When MgS (Fm-3m) is measured, the density is 2.68 g/cm³ (cubic, theoretical density) and the cohesive energy is 739 kJ/mol (heats of formation). Calculations on rock-salt MgS (Fm-3m) with r2SCAN meta-GGA yield a density of 2.67 g/cm³, an energy above competing phases of -843 meV/atom and a cohesive energy of 4.00 eV/atom.
Calculations on Ge4Se9 (Pca21) with r2SCAN+D4 yield a density of 4.31 g/cm³ and an energy above competing phases of 4 meV/atom.
Calculations on Sr8Mn4SnGe7O4S24 (Cm) with r2SCAN meta-GGA yield a density of 3.46 g/cm³, an energy above competing phases of 1 meV/atom and a cohesive energy of 4.38 eV/atom.
With r2SCAN meta-GGA, we obtain for CsCl-type YAu a density of 10.30 g/cm³, a cohesive energy of 4.68 eV/atom and a states at Fermi level of 0.51 per eV per atom.
With r2SCAN+rVV10, we obtain for RbIn4 (I4/mmm) a density of 5.99 g/cm³, an energy above competing phases of -40 meV/atom, a cohesive energy of 2.52 eV/atom and a states at Fermi level of 0.26 per eV per atom.
Experimentally, InVO4 (phase not stated) has a density of 4.61 g/cm³ (crystalline phase). Calculations on wolframite-type InVO4 (P2/c) with r2SCAN meta-GGA yield a density of 5.79 g/cm³, an energy above competing phases of 57 meV/atom and a cohesive energy of 5.30 eV/atom.
Calculations on SrCu5Ga7 (Imm2) with r2SCAN meta-GGA yield a density of 7.47 g/cm³, an energy above competing phases of 60 meV/atom, a cohesive energy of 3.36 eV/atom and a states at Fermi level of 0.27 per eV per atom.
With r2SCAN+rVV10, we obtain for Mn3FeS6 (P1) a density of 3.54 g/cm³, an energy above competing phases of 135 meV/atom and a cohesive energy of 4.10 eV/atom.
Calculations on NaV2O4 (Pnma) with r2SCAN meta-GGA yield a density of 4.50 g/cm³, an energy above competing phases of -20 meV/atom, a cohesive energy of 5.68 eV/atom and a states at Fermi level of 0.30 per eV per atom.
As measured, Al2W3O12 (Pbcn) has a density of 5080 kg/m³. With r2SCAN meta-GGA, we obtain for orthorhombic Al2W3O12 (spin-restricted) a density of 5.06 g/cm³ and a cohesive energy of 6.43 eV/atom.
Calculations on Bi4As2Se3 (P-3m1) with HSE06+D3 yield a density of 8.36 g/cm³ and an energy above competing phases of 48 meV/atom.
With r2SCAN meta-GGA, we obtain for DyCuGa (C2/m) a density of 8.77 g/cm³, an energy above competing phases of 26 meV/atom and a states at Fermi level of 0.47 per eV per atom.
With r2SCAN meta-GGA, we obtain for BaPt2Al (Pmmn) a density of 9.70 g/cm³, an energy above competing phases of 17 meV/atom, a cohesive energy of 5.23 eV/atom and a states at Fermi level of 0.36 per eV per atom.
Calculations on PdRh2Se4 (Fd-3m) with r2SCAN meta-GGA yield a density of 7.42 g/cm³, an energy above competing phases of 2 meV/atom, a cohesive energy of 4.06 eV/atom and a states at Fermi level of 0.46 per eV per atom.
Calculations on Zn3WN4 (Pmn21) with r2SCAN+rVV10 yield a density of 7.50 g/cm³, an energy above competing phases of -172 meV/atom and a cohesive energy of 4.53 eV/atom.
Calculations on CSe2 (Cmce) (no spin) with r2SCAN+rVV10 yield a density of 3.33 g/cm³ and a cohesive energy of 3.67 eV/atom.